First-principles data

compound  space group  case  functional  remark  result
Sn2F3Cl  P213  neutral Cl interstitial, 24-atom cell, from the pure elements  r²SCAN  -  E_f 0.5 eV
monoclinic Au6AgIn3  P21/m  (001) surface plane, film thickness 10.1 Å  r²SCAN  -  average DOS within approximately ±0.2 eV of the Fermi level 0.310 states/eV per atom
tetragonal MgSc2Ni  P4/mmm  (110) surface plane, film thickness 4.5 Å  HSE12s  -  average DOS within approximately ±0.2 eV of the Fermi level 0.849 states/eV per atom
hexagonal Ti4AuC2Sb  P-6m2  (11-20) surface plane, film thickness 7.8 Å  r2SCAN+SOC  doubtful: it includes the strain energy of another functional's geometry  surface energy 1.8 J/m2
tetragonal Cs2MoOF5  I4mm  (100) surface plane, film thickness 9.7 Å  HSEsol  -  largest atomic spin magnetic moment 0.528 μ_B
ZrMnRh2  P4/mmm  neutral Rh vacancy, 32-atom cell  r²SCAN  not the ground state; doubtful: the result may have an error that comes from the set-up or the analysis  largest atomic spin magnetic moment 4.163 μ_B
monoclinic potassium carbodiimide  C2/m  (100) surface plane, film thickness 8.1 Å  HSE06  -  EA 1.1 eV
trigonal Hf7ZrC3N5  P3m1  -  HISS  -  average DOS within approximately ±0.4 eV of the Fermi level 0.201 states/eV per atom
monoclinic Hf4CoBi2  C2/c  -  r2SCAN+rVV10  -  average DOS within approximately ±0.4 eV of the Fermi level 0.682 states/eV per atom
rhombohedral CsCrSe2  R-3m  (11-20) surface plane, film thickness 9.6 Å  HSE06  doubtful: it includes the strain energy of another functional's geometry  surface energy 0.3 J/m2
monoclinic MoW3ReS9Te  Cm  -  HSE06+D3(BJ)  -  largest atomic spin magnetic moment 0.703 μ_B; formation energy referenced to the Cm phases of Mo4ReS9Te and W4ReS9Te 1.564 meV atom⁻¹
2H-WTe2  P63/mmc  sheet, 1 layer  r2SCAN+rVV10  -  EA 3.7 eV
tetragonal Au8Ag  I4/mmm  -  PET-OMat-S (machine-learned potential)  -  C44 14.76 GPa; ν_VRH 0.462; polycrystalline P-wave velocity 2.858 km s⁻¹; transverse sound velocity vt of the polycrystalline aggregate 0.759 km s⁻¹; Debye characteristic temperature from elastic data 98.49 K
rhombohedral Ba3W2O9  R-3c  W-site Te (Te_W), 1-in-4 replacement  r²SCAN  -  lattice parameter a 10.16 angstrom; unit-cell parameter c 14.08 angstrom; average distance from the impurity site to the 3 nearest atoms 1.878 angstrom; ΔV_atom/V_atom 0.727 %
orthorhombic MoWSi6C8  Amm2  -  r²SCAN  doubtful: the cells may be in different spin or electronic states, so their differences needn't come from the stated change  formation enthalpy 0.2 eV atom⁻¹
rhombohedral Al7P5As2  R3m  As-site Ge (Ge_As) (site 1 of 2), 1-in-8 replacement  TASK  doubtful: the moment doesn't fit the electron count, so bands are partly filled on this k-mesh  total magnetization of the cell 0.808 μ_B; largest atomic spin magnetic moment 0.217 μ_B
monoclinic Ba6ZnIn3Ge4  C2  -  HSE06  -  computed band-gap energy 0.0 eV
tetragonal UNi2As2  P4/nmm  (100) surface plane, film thickness 6.2 Å  PBEsol  -  net magnetic moment μ 0.4 Bohr magnetons per atom
Ge3Si2C3  Fmm2  neutral Si vacancy, 64-atom cell  HSE06  -  computed largest energy gap near the Fermi level 0.574 eV; computed ε(lowest unoccupied) − ε(highest occupied) 0.574 eV
tetragonal Sc2PdAu  P4/mmm  -  MACE-MPA-0 (machine-learned potential)  -  C44 40.42 GPa; ν_VRH 0.329; polycrystalline P-wave velocity 3.911 km s⁻¹; transverse sound velocity vt of the polycrystalline aggregate 1.976 km s⁻¹; Debye characteristic temperature from elastic data 247.3 K
tetragonal Ba2Pt3PdZn4  P-4m2  neutral H in an interstitial position (H_i), 30-atom simulation cell, with respect to the elemental phases  r²SCAN  -  E_f 0.2 eV
tetragonal zirconium germanate  I41/a  Ge-site Zn (Zn_Ge), 1-in-4 replacement  r²SCAN  -  lattice parameter a 4.931 angstrom; unit-cell parameter c 10.53 angstrom; average distance from the impurity site to the 4 nearest atoms 1.916 angstrom; ΔV_atom/V_atom 1.752 %
orthorhombic La2Cu2O5  Pbam  La-site Zr (Zr_La), 1-in-8 replacement  r²SCAN  -  average DOS within approximately ±0.4 eV of the Fermi level 0.257 states/eV per atom
tetragonal RbMnP  P4/nmm  -  HSEsol  -  average DOS within approximately ±0.4 eV of the Fermi level 0.429 states/eV per atom; spin polarisation near the Fermi level 20.72 %
tetragonal TiPt2Al  P4/mmm  (110) surface plane, film thickness 4.0 Å  PBEsol+DMFT  -  highest long-lived on-site d-electron moment in the paramagnetic (PM) phase 0.426 μ_B; largest unscreened (instantaneous) d-shell local moment 1.628 μ_B; quasiparticle mass enhancement 1/Z 1.398
tetragonal NbMoCr2C2  P4mm  (110) surface plane, film thickness 8.6 Å  TM  -  average DOS within approximately ±0.2 eV of the Fermi level 0.734 states/eV per atom
tetragonal TiNi6Ge  P4/mmm  Ni-site Cu (Cu_Ni) (next to 8 Ni and 4 Ti), 1-in-24 replacement  HISS  -  average DOS within approximately ±0.4 eV of the Fermi level 0.210 states/eV per atom
trigonal Ta2TiSi2C5  P3m1  C-site N (N_C) (next to 4 Si), 1-in-15 replacement  r²SCAN  -  lattice parameter a 3.218 angstrom; unit-cell parameter c 13.69 angstrom; average distance from the impurity site to the 4 nearest atoms 1.966 angstrom; ΔV_atom/V_atom -0.806 %
orthorhombic Y6Rh5Ga  Immm  -  MACE-MPA-0 (machine-learned potential)  -  formation enthalpy -0.8 eV atom⁻¹
tetragonal Hf4Pd  I4/mmm  (110) surface plane, film thickness 4.5 Å  PBEsol  -  average DOS within approximately ±0.2 eV of the Fermi level 1.046 states/eV per atom
perovskite LuGaO3  -  (100) surface plane, film thickness 8.3 Å  SOGGA  -  computed band-gap energy 2.4 eV
RbK2P  Fm-3m  -  HSE06  -  computed lowest direct band-gap energy E_dir 1.606 eV